DFT results

Mo(110), with half a layer of O in threefold hollows (2×1), surface Mo atom (bonded to O and 10 Mo, and to O of the adsorbate; 1.1 Å below the adsorbate-free surface's top heavy atom) beside reacted 2,2,6,6-tetramethyl-3,5-heptanedione (enol) (split into C11H19O2 (on Mo) and H (on O)), coverage 0.55 per nm² by r2SCAN+rVV10 (remark: other products may be lower) → molybdenum–oxygen bond length 2.09 Å, lower end of the Mo–Mo bond-length range 2.58 Å, max. Mo-Mo bond distance 3.20 Å, r(Mo_surf–O_ads) 2.27 Å
Si0.5Ge0.5 biaxially strained to match the underlying Si(001) substrate, Ge atom (bonded to 2 Si at 2.41 to 2.49 Å and 1 Ge at 2.47 Å; 2.0 Å from the defect's centre; 6.2 Å into the Si0.5Ge0.5 from the interface) at a Ge vacancy (charge -1; spin moment 1 μB; 4.9 Å into the Si0.5Ge0.5 from the interface) in a stack by r2SCAN ΔSCF on HSE06 geometries (remark: atoms' shifts narrowly missed their lab check; one small model of the interface; the mean of any spin-split line) → Ge 2p XPS peak shift towards higher binding energy from the mean peak position inside defect-free Si0.5Ge0.5 -0.84 eV
inward diffusion of B at the Al/Ru-terminated RuAl(110) surface, 1.3 B atoms/nm², from its most stable site on the surface to that up to 2.15 Å deep by r2SCAN+rVV10 + harmonic transition-state theory on rescaled rev-vdW-DF2 geometries and vibrations (remark: not checked against measurements; the slab may have a lower magnetic state) → common logarithm of the first-order rate constant (s⁻¹) at 200 °C 2.5, common logarithm of the first-order rate constant (s⁻¹) at 300 °C 4.3, common logarithm of the first-order rate constant (s⁻¹) at 400 °C 5.6
Cl substituting for Si at the coincidence interface of tetragonal MoSi2(110) with Ru(0001), most compressed Si site substituted, 1.24 nm² of interface per solute atom, supercell of 7:19 surface unit cells, rotated 4.2°, strain on Ru 1.6% and 1.3% by r²SCAN (remark: not checked against measurements; an idealized interface, with no sites tried inside the Ru) → E_seg relative to a substitutional site in bulk MoSi2 (negative if bound) -0.37 eV
amorphous In-Ga-Zn oxide (In:Ga:Zn = 1:4:1), Ga atom (bonded to 5 O; 2.57 Å from the defect) at an O vacancy (charge 0; the missing O was bonded to 1 In, 1 Ga and 1 Zn; nearest metals In at 2.3 Å, Zn at 2.3 Å, Ga at 2.6 Å, Ga at 2.6 Å and Zn at 3.2 Å) by LAK on r2SCAN geometries (remark: such values missed their lab check; a learned potential made the glass; it may ionize in a larger cell; includes a lasting rearrangement of the glass) → gallium-71 quadrupolar coupling C_Q -23.9 MHz
rutile GeO2:Cl (P42/mnm) with Cl_O on 3.12% of O sites, 2.2×10²¹ cm⁻³, periodic charge-neutral doping, pristine r2SCAN lattice constants, SOC not included by LAK on r2SCAN geometries (remark: the same calculation in HSE06 missed its lab check) → optical effective mass along the c axis (undoped host, rigid bands, same electron concentration) 0.488 m₀, conductivity effective mass perpendicular to c (pristine host, rigid-band model, same electron density) 0.592 m₀
InAlP2:Be (P-4m2, [Be] = 6.8×10²⁰ cm⁻³, 6.25% of In sites), ordered alloy, neutral dopants in a periodic supercell, undoped r2SCAN lattice parameters, without SOC by LAK on r2SCAN geometries (remark: not checked against measurements) → energy of the conduction valley at 0.21 of the way from Γ to Z relative to the band edge in the undoped host 0.137 eV, variation with doping of Ec − E_CBM for the valley at 0.21 of the way from Γ to Z -0.019 eV, height of the R conduction valley above the conduction band minimum, undoped host 0.323 eV, Δ(ER − E_CBM) of the conduction valley at R on doping -0.032 eV
pristine Cu(111), O atom (in CO; bonded to C; one of 2 alike) of the adsorbed product of the step Co(C5H5)(CO)* → Co(C5H5)* + CO* (earlier: CoCp(CO)2 dissociates at its bond to CO), θ = 1.14 nm⁻² by RPBE ΔSCF on r2SCAN+rVV10 geometries (remark: not checked against measurements; may be in another magnetic state; the product may have lower forms) → EB(O 1s) plus adsorbate-free surface work function, minus EB of O bonded to C in gaseous CoCp(CO)2 -2.91 eV